First-principles data

Task: estimate the DFT (r2SCAN) result for BaMg2Ge2 in I4/mmm.
Answer: width of the hyperbolic energy window 0.00 eV, C*ab 2, CIE L* 75, CIELAB a* 1, yellowness (b*) -1 and minimum plasma energy over polarizations 1.98 eV

In the lab, MoSe2 (P63/mmc) shows a formation enthalpy of -234.4 kJ/mol (298 K, fluorine combustion calorimetry).
Q: What does r²SCAN+rVV10 give for MoSe2 in P31m?
A: The formation energy is -0.60 eV atom⁻¹.

Q: What does Boltzmann transport at a constant relaxation time (r²SCAN's bands fitted to HSE06's, with spin-orbit coupling) give for Y2GeCl2 in R-3m (temperature: 600, bands: hse06)?
A: The thermopower of the undoped material at 600 K is -283 μV/K.

Task: estimate the DFT (r2SCAN) result for CaSnP2 in I-42d.
Answer: formation energy -0.60 eV atom⁻¹